DFT results

| formula | space group | case | functional | remark | result |
|---|---|---|---|---|---|
| PdIn2 | I4/mcm | (100) surface, 6.5 Å film | HSE | doubtful | density of states within about 0.2 eV of the Fermi level 0.432 states/eV per atom |
| InAl3As4 | P-4m2 | neutral As vacancy (site 5 of 5), 32-atom cell, from the pure elements | DFT-LDA | doubtful: it includes the strain energy of another functional's geometry | formation energy 3.93 eV |